First-principles data

GGA-PBEsol predicts that Ba2O6SnTi (Amm2) has an electron band mass of 0.41 m_e. GGA-PBEsol predicts that a nanosheet of ordered W0.5Mo0.5Te2 (+2% biaxial strain in its plane) has an ionisation energy of 4.9 eV.